{"formula": "Zn2As2O7", "sg": "C2/m", "case": "+0.5% biaxial strain parallel to (100)", "xc": "GGA-PBE", "longest O–neighbour distance in the first coordination sphere [Å]": 1.746, "perpendicular strain ε⊥ along the (100) normal [%]": -0.522}
{"formula": "HfTiV2O8", "sg": "Pm", "case": "+1.6% biaxial strain in the (010) plane", "xc": "GGA-PBEsol", "longest O–neighbour distance in the first coordination sphere [Å]": 2.106}
{"formula": "La3Y3TaNbO14", "sg": "P1", "case": "-0.8% biaxial strain parallel to (001)", "xc": "GGA-PBEsol", "longest O–neighbour distance in the first coordination sphere [Å]": 2.439, "perpendicular strain ε⊥ along the (001) normal [%]": 0.486}
{"formula": "Nb2O5", "sg": "P21/m", "case": "+2.4% [100] uniaxial strain", "xc": "PBE+D3(BJ)", "longest O–neighbour distance in the first coordination sphere [Å]": 2.195, "mean lateral strain ε_lat [%]": -0.797}
{"formula": "GeSi2O6", "sg": "C222", "case": "-0.5% biaxial strain in the (001) plane", "xc": "GGA-PBE", "longest O–neighbour distance in the first coordination sphere [Å]": 1.743, "perpendicular strain ε⊥ along the (001) normal [%]": 0.616}
{"formula": "ZnTiWO6", "sg": "Cm", "case": "+1% [100] uniaxial strain", "xc": "LDA", "longest O–neighbour distance in the first coordination sphere [Å]": 2.147, "mean lateral strain ε_lat [%]": -0.314}
{"formula": "AlOCl", "sg": "Pmmn", "case": "+1% [100] uniaxial strain", "xc": "PBE+D3(BJ)", "longest O–neighbour distance in the first coordination sphere [Å]": 2.007, "mean lateral strain ε_lat [%]": -0.243}
{"formula": "Sr2HfTiO6", "sg": "Amm2", "xc": "GGA-PBEsol", "longest O–neighbour distance in the first coordination sphere [Å]": 2.062}
{"formula": "sinoite (Si2N2O)", "case": "+3% biaxial strain parallel to (100)", "xc": "GGA-PBEsol", "longest O–neighbour distance in the first coordination sphere [Å]": 1.631, "perpendicular strain ε⊥ along the (100) normal [%]": -1.464}
{"formula": "Cd2SeSO8", "sg": "Pm", "case": "+2% biaxial strain parallel to (001)", "xc": "GGA-PBE", "longest O–neighbour distance in the first coordination sphere [Å]": 1.693, "perpendicular strain ε⊥ along the (001) normal [%]": -1.826}
{"formula": "GeSiO4", "sg": "P21", "case": "+3% biaxial strain parallel to (001)", "xc": "LDA", "longest O–neighbour distance in the first coordination sphere [Å]": 1.744, "perpendicular strain ε⊥ along the (001) normal [%]": -0.056}
{"formula": "RuNbO4", "sg": "Cmmm", "case": "P = 10 GPa", "xc": "GGA-PBE", "longest O–neighbour distance in the first coordination sphere [Å]": 2.008, "change in cell volume [%]": -4.385}
{"formula": "SnPbZrTiO6", "sg": "Imm2", "case": "+1.2% biaxial strain in the (001) plane", "xc": "r²SCAN", "longest O–neighbour distance in the first coordination sphere [Å]": 2.110, "perpendicular strain ε⊥ along the (001) normal [%]": -2.124}
{"formula": "LaTa3O9", "sg": "C2/m", "case": "+1% [010] uniaxial strain", "xc": "GGA-PBEsol", "longest O–neighbour distance in the first coordination sphere [Å]": 2.082, "mean lateral strain ε_lat [%]": -0.321}
{"formula": "InAlO3", "sg": "Imma", "xc": "GGA-PBE", "longest O–neighbour distance in the first coordination sphere [Å]": 2.069}
{"formula": "SiO2", "sg": "Ima2", "xc": "GGA-PBEsol", "longest O–neighbour distance in the first coordination sphere [Å]": 1.622}
{"formula": "LiBiTeO6", "sg": "Imma", "case": "+1.5% biaxial strain parallel to (001)", "xc": "r²SCAN", "longest O–neighbour distance in the first coordination sphere [Å]": 2.111, "perpendicular strain ε⊥ along the (001) normal [%]": -1.130}
{"formula": "PbCdS2O6", "sg": "Pm", "case": "+0.75% biaxial strain parallel to (001)", "xc": "GGA-PBEsol", "longest O–neighbour distance in the first coordination sphere [Å]": 1.555, "perpendicular strain ε⊥ along the (001) normal [%]": -0.542}
{"formula": "HfTi3O8", "sg": "C222", "case": "P = 8 GPa", "xc": "GGA-PBEsol", "longest O–neighbour distance in the first coordination sphere [Å]": 2.080, "change in cell volume [%]": -4.037}
{"formula": "CaNb2O6", "sg": "Pbcn", "case": "+0.75% biaxial strain parallel to (001)", "xc": "LDA", "longest O–neighbour distance in the first coordination sphere [Å]": 2.057, "perpendicular strain ε⊥ along the (001) normal [%]": -0.554}
{"formula": "artroeite (H2PbAlO2F3)", "xc": "GGA-PBE", "longest O–neighbour distance in the first coordination sphere [Å]": 0.984}
{"formula": "Ge3SiO8", "sg": "C2/m", "case": "+2.25% [100] uniaxial strain", "xc": "GGA-PBEsol", "longest O–neighbour distance in the first coordination sphere [Å]": 1.941, "mean lateral strain ε_lat [%]": -0.700}
{"formula": "LiV2O4", "sg": "P21/m", "case": "-4.5% [001] uniaxial strain", "xc": "GGA-PBE", "longest O–neighbour distance in the first coordination sphere [Å]": 2.110}
{"formula": "HfGe2NbO8", "sg": "C222", "case": "-1.2% [010] uniaxial strain", "xc": "GGA-PBE", "longest O–neighbour distance in the first coordination sphere [Å]": 2.124, "mean lateral strain ε_lat [%]": 0.325}